We ran r2SCAN-D4//ωB97X-D3(BJ) on the bimolecular gas-phase abstraction step NH2 + Si(OCH3)4 → NH3 + Si(OCH2)(OCH3)3 and found that its reaction enthalpy at 298 K is -44.4 kJ/mol. When the gas-phase insertion SiH(CH3)3 + SiCl2 → CH3Si(CH3)2SiHCl2 is calculated with r2SCAN-D4//ωB97X-D3(BJ), the reaction enthalpy at 298 K is -157.3 kJ/mol. We ran ωB97M-V//ωB97X-D3(BJ) on the gas-phase ligand exchange GaF3 + Ga(CH3)3 → Ga(CH3)F2 + Ga(CH3)2F (remark: not checked against measurements) and found that its reaction enthalpy at 298 K is -74.3 kJ/mol, its Gibbs energy of reaction at 100 °C and 1 bar is -81.9 kJ/mol, its Gibbs energy of reaction at 200 °C and 1 bar is -83.9 kJ/mol, its Gibbs energy of reaction at 300 °C and 1 bar is -85.8 kJ/mol and its Gibbs energy of reaction at 400 °C and 1 bar is -87.7 kJ/mol. We ran r2SCAN-D4//ωB97X-D3(BJ) on the gas-phase protolysis RhCl(CO)2 + CH3C(O)OH → Rh(CH3C(O)O)(CO)2 + HCl (remark: the same calculation in ωB97M-V missed its lab check on transition metals' reaction enthalpies) and found that its reaction enthalpy at 298 K is -44.9 kJ/mol. We ran ωB97M-V//ωB97X-D3(BJ) on the metathesis reaction Si(CH3)3(OCH3) + Al(CH3)3 → Si(CH3)4 + Al(CH3O)(CH3)2 in the gas phase (remark: not checked against measurements) and found that its reaction enthalpy at 298 K is -36.6 kJ/mol, its Gibbs energy of reaction at 100 °C and 1 bar is -30.3 kJ/mol, its Gibbs energy of reaction at 200 °C and 1 bar is -29.2 kJ/mol, its Gibbs energy of reaction at 300 °C and 1 bar is -28.1 kJ/mol and its Gibbs energy of reaction at 400 °C and 1 bar is -27.0 kJ/mol. We ran ωB97M-V//ωB97X-D3(BJ) on the gas-phase protonolysis Ir(Me-amd)(CO)2 + HCl → IrCl(CO)2 + HMe-amd (HMe-amd: N,N'-dimethylacetamidine, Me-amd: N,N'-dimethylacetamidinate) (remark: this method missed its lab check on transition metals' reaction enthalpies) and found that its reaction enthalpy at 298 K is 67.3 kJ/mol, its Gibbs energy of reaction at 100 °C and 1 bar is 50.0 kJ/mol, its Gibbs energy of reaction at 200 °C and 1 bar is 44.3 kJ/mol, its Gibbs energy of reaction at 300 °C and 1 bar is 38.5 kJ/mol and its Gibbs energy of reaction at 400 °C and 1 bar is 32.6 kJ/mol. When the bimolecular gas-phase abstraction step CH3 + RuH2(PF3)4 → CH4 + RuH(PF3)4 is calculated with PBE0-D3(BJ)//ωB97X-D3(BJ) (remark: the same calculation in ωB97M-V missed its lab check on transition metals' reaction enthalpies), the reaction enthalpy at 298 K is -119.8 kJ/mol. When the gas-phase silylation MoF6 + Si2Cl6 → Mo(SiCl3)F5 + SiCl3F is calculated with PW6B95-D3(BJ)//ωB97X-D3(BJ) (remark: not checked against measurements), the reaction enthalpy at 298 K is -60.7 kJ/mol. We ran r2SCAN-D4//ωB97X-D3(BJ) on the metathesis reaction InHF2 + BH3 → InH2F + BH2F in the gas phase (remark: not checked against measurements) and found that its reaction enthalpy at 298 K is -93.5 kJ/mol. When the protolysis reaction In(CH3)3(g) + HN(CH3)2(g) → In(N(CH3)2)(CH3)2(g) + CH4(g) is calculated with ωB97M-V//ωB97X-D3(BJ), the reaction enthalpy at 298 K is -45.5 kJ/mol, the Gibbs energy of reaction at 100 °C and 1 bar is -29.0 kJ/mol, the Gibbs energy of reaction at 200 °C and 1 bar is -24.6 kJ/mol, the Gibbs energy of reaction at 300 °C and 1 bar is -20.2 kJ/mol and the Gibbs energy of reaction at 400 °C and 1 bar is -15.7 kJ/mol. We ran CCSD(T)//ωB97X-D3(BJ) on the homogeneous gas-phase protolytic reaction between W(OH)3Cl2 and H2O producing W(OH)4Cl and HCl (remark: the same calculation in ωB97M-V missed its lab check on transition metals' reaction enthalpies; strong spin-orbit coupling is left out) and found that its reaction enthalpy at 298 K is 11.3 kJ/mol. We ran r2SCAN-D4//ωB97X-D3(BJ) on the insertion RhCl3(g) + SiHCl(g) → Rh(SiHCl2)Cl2(g) (remark: the same calculation in ωB97M-V missed its lab check on transition metals' reaction enthalpies; a ground state's spin is unsure) and found that its reaction enthalpy at 298 K is -378.5 kJ/mol. When the gas-phase proton-transfer ligand exchange between AlH(CH3)2 and CH3CH(CH3)OH forming AlH(CH3CH(CH3)O)(CH3) + CH4 is calculated with CCSD(T)//ωB97X-D3(BJ), the reaction enthalpy at 298 K is -148.5 kJ/mol. We ran r2SCAN-D4//ωB97X-D3(BJ) on the protolysis reaction AlH(CH3)2(g) + (CH3)2NNH2(g) → Al(CH3N(CH3)NH)(CH3)2(g) + H2(g) and found that its reaction enthalpy at 298 K is -102.8 kJ/mol. When the gas-phase abstraction Cu(Me-amd) + H → Cu(CH3NC(CH2)NCH3) + H2 (Me-amd: N,N'-dimethylacetamidinate) is calculated with PW6B95-D3(BJ)//ωB97X-D3(BJ) (remark: the same calculation in ωB97M-V missed its lab check on transition metals' reaction enthalpies), the reaction enthalpy at 298 K is -32.7 kJ/mol. When the metathesis reaction WHCl5 + AlH3 → WH2Cl4 + AlH2Cl in the gas phase is calculated with r2SCAN-D4//ωB97X-D3(BJ) (remark: not checked against measurements), the reaction enthalpy at 298 K is -123.6 kJ/mol.